{"formula": "tetragonal CrLi₂NaO₄", "sg": "I-42m", "case": "Mg at the Na position (MgNa), site fraction 1/4", "xc": "DFT-PBEsol", "substitution energy [eV]": -0.66}
{"formula": "MoWSnS₆", "case": "neutral S-site vacancy (VS) (next to 1 Mo and 2 Sn) in a sheet, calculated in a cell of 27 atoms", "xc": "vdW-DF2", "remark": "doubtful", "work function [eV]": 5.47}
{"formula": "BaIn2S2Se2", "sg": "Cccm", "case": "P substituting for S, 1 in 8", "xc": "DFT-PBEsol", "substitution energy [eV]": 2.47}
{"formula": "rhombohedral IrPd₃Yb₂", "sg": "R-3m", "xc": "DFT-HSE06", "density of states within about 0.4 eV of the Fermi level [states/eV per atom]": 0.290}
{"formula": "orthorhombic NiRb₂Sb₂", "sg": "Cmcm", "xc": "PBEsol+U", "electron effective mass [m_e]": 0.27}
{"formula": "4H-ZnS", "case": "As at the Zn position (AsZn) (site 2 of 2), site fraction 1/16", "xc": "SevenNet-0 (machine-learned potential)", "substitution energy [eV]": 2.81}
{"formula": "tetragonal MoHfSi₄ (110)", "sg": "P4/mmm", "case": "6.8 Å thick film", "xc": "DFT-PBEsol", "surface energy [J/m2]": 2.01}
{"formula": "trigonal Bi₂UO₆", "sg": "P-3m1", "xc": "DFT-r2SCAN", "calculated widest gap near the Fermi level [eV]": 1.822, "calculated gap between filled and empty levels [eV]": 1.822}